| formula | space group | case | functional | result |
|---|---|---|---|---|
| Ti3Ta2Ge3 | P63/mcm, hexagonal | - | rev-vdW-DF2 | density of electronic states g(E) within roughly 0.4 eV on either side of the Fermi level 0.737 states/eV per atom |
| Sc4PdCu2Ga | R-3m, rhombohedral | (10-10) slab, thickness t = 5.3 Å | PBEsol | surface energy 1.58 J/m2 |